{"formula": "methyl-terminated amorphous SiO₂ with residual OH (2.8 Si-CH₃ and 1.4 OH per nm²), a model of SiOCH", "case": "tricarbonyl(trimethylenemethane)ruthenium adsorbed on a full inhibitor layer of butyltrihydroxysilane (bound by Si(nBu)(OH)3 → SiC4H11O3* + H*; 2.8 per nm²), less one molecule per cell,, 1.45 nm² cell", "xc": "HSE06-D3(BJ)//r2SCAN+rVV10", "remark": "not checked against measurements; one patch of a glass that a learned potential made; the slab may have a lower form", "molecular E_ads, negative for exothermic adsorption [eV]": -0.81}
{"formula": "a-Si₃N₄ with an areal density of 4.3 per nm² for NH₂ and 4.3 per nm² for NH", "case": "WF6 adsorbed on a full inhibitor layer of acetylacetone (enol) (bound by Hacac + NH2* → C5H7O2* + NH3; 3.4 per nm²), less one molecule per cell,, 1.16 nm² cell", "xc": "optB88-vdW//r2SCAN+rVV10", "remark": "not checked against measurements; one patch of a glass that a learned potential made; the slab has a lower form", "molecular E_ads, negative for exothermic adsorption [eV]": -0.60}
{"formula": "Ru (0001), bare", "case": "tricarbonyl(trimethylenemethane)ruthenium adsorbed on a full inhibitor layer of trichloro(propyl)silane (bound by Si(nPr)Cl3 → SiC3H7Cl* + 2 Cl*; 1.3 per nm²), less one molecule per cell,, 1.57 nm² cell", "xc": "rev-vdW-DF2//r2SCAN+rVV10", "remark": "not checked against measurements", "molecular E_ads, negative for exothermic adsorption [eV]": -3.24}
{"formula": "Mo (110), bare", "case": "trichloro(cyclopentadienyl)hafnium adsorbed, 1.12 nm² cell", "xc": "RPBE//r2SCAN+rVV10", "remark": "not checked against measurements; the adsorbed molecule has a nearly broken bond", "molecular E_ads, negative for exothermic adsorption [eV]": -0.77}
{"formula": "bare W(110)", "case": "tetrakis(ethylmethylamido)hafnium adsorbed on a full inhibitor layer of pyridine (bound by pyridine → C5H4N* + ½ H2; 4.7 per nm²), less one molecule per cell,, 1.48 nm² cell", "xc": "r2SCAN+rVV10", "remark": "not checked against measurements", "molecular E_ads, negative for exothermic adsorption [eV]": -1.14}
{"formula": "Cu (111), bare", "case": "bis(ethylcyclopentadienyl)ruthenium adsorbed on a full inhibitor layer of pivalic acid (bound by tBuCOOH → C5H9O2* + ½ H2; 3.4 per nm²), 1.48 nm² cell", "xc": "optB88-vdW//r2SCAN+rVV10", "remark": "not checked against measurements", "molecular E_ads, negative for exothermic adsorption [eV]": -0.72}
{"formula": "amorphous Al2O3 with 7.2 OH per nm²", "case": "trimethylaluminium adsorbed on a full inhibitor layer of acetic acid (bound by AcOH + OH* → C2H3O2* + H2O; 5.4 per nm²), 1.11 nm² cell", "xc": "r2SCAN+rVV10", "remark": "not checked against measurements; one patch of a glass that a learned potential made; the reference layer relaxed to a lower form; the slab has a lower form", "molecular E_ads, negative for exothermic adsorption [eV]": -1.34}
{"formula": "clean TiN (100) facet", "case": "WF6 adsorbed on a full inhibitor layer of aniline (bound by aniline → C6H6N* + ½ H2; 4.5 per nm²), 1.78 nm² cell", "xc": "optB88-vdW//r2SCAN+rVV10", "remark": "not checked against measurements", "molecular E_ads, negative for exothermic adsorption [eV]": -0.65}
{"formula": "amorphous Ta₂O₅ surface with an OH density of 4.7 nm⁻²", "case": "tetrakis(dimethylamido)molybdenum adsorbed, 1.27 nm² cell", "xc": "ωB97M-V//r2SCAN+rVV10", "remark": "not checked against measurements; one patch of a glass that a learned potential made; the slab has a lower form", "molecular E_ads, negative for exothermic adsorption [eV]": -1.73}
{"formula": "chlorinated monoclinic HfO2(-111), with 2.3 terminal Cl and 6.9 bridging Cl per nm²", "case": "MoOCl4 adsorbed, 1.31 nm² cell", "xc": "rev-vdW-DF2//r2SCAN+rVV10", "remark": "not checked against measurements; includes the strain of a crowded layer", "molecular E_ads, negative for exothermic adsorption [eV]": -0.52}